Simulation summary

With r2SCAN+rVV10, we obtain for ZnInIO6 (P42nm) a decomposition energy ΔE_d (compound minus competing phases) of -44 meV/atom.
With r²SCAN, we obtain for IrCu7 (Fm-3m) a decomposition energy ΔE_d (compound minus competing phases) of 26 meV/atom and a density of states at the Fermi energy of 0.43 per eV per atom.
Calculations on ThRuSn (Pnma) with r²SCAN yield a decomposition energy ΔE_d (compound minus competing phases) of 90 meV/atom and a density of states at the Fermi energy of 0.35 per eV per atom.
Calculations on ScAlCO (P63mc) with r2SCAN+rVV10 yield a decomposition energy ΔE_d (compound minus competing phases) of -37 meV/atom.
With r2SCAN+rVV10, we obtain for LaTaO2F4 (I4/m) a decomposition energy ΔE_d (compound minus competing phases) of 37 meV/atom.
With r2SCAN+rVV10, we obtain for TlAlSi3P4 (Cm) a decomposition energy ΔE_d (compound minus competing phases) of 52 meV/atom.
With r²SCAN, we obtain for Ca2DySi3 (Cmcm) a decomposition energy ΔE_d (compound minus competing phases) of 7 meV/atom and a density of states at the Fermi energy of 0.28 per eV per atom.
With r²SCAN, we obtain for Cu5In2Al3O10 (P-1) a decomposition energy ΔE_d (compound minus competing phases) of 60 meV/atom.
Calculations on TlYO2Br2 (P21/m) with r2SCAN+rVV10 yield a decomposition energy ΔE_d (compound minus competing phases) of 69 meV/atom.
With r²SCAN, we obtain for IrInSn (F-43m) a decomposition energy ΔE_d (compound minus competing phases) of -2 meV/atom and a density of states at the Fermi energy of 0.50 per eV per atom.
Calculations on RbSnTeCl (Pmn21) with HSE06 yield a decomposition energy ΔE_d (compound minus competing phases) of 43 meV/atom.
With r²SCAN, we obtain for aluminum selenite (P63/m) a decomposition energy ΔE_d (compound minus competing phases) of -12 meV/atom.
With r²SCAN, we obtain for NpGa2Si (Cmcm) a decomposition energy ΔE_d (compound minus competing phases) of 33 meV/atom and a density of states at the Fermi energy of 0.39 per eV per atom.
Calculations on Ag2Si2O5 (Pc) with r²SCAN yield a decomposition energy ΔE_d (compound minus competing phases) of 40 meV/atom.
With r²SCAN, we obtain for Hf4Ga2C3 (R-3m) a decomposition energy ΔE_d (compound minus competing phases) of 21 meV/atom and a density of states at the Fermi energy of 0.15 per eV per atom.
Calculations on MgBeC (P4/nmm) with r²SCAN yield a decomposition energy ΔE_d (compound minus competing phases) of 185 meV/atom.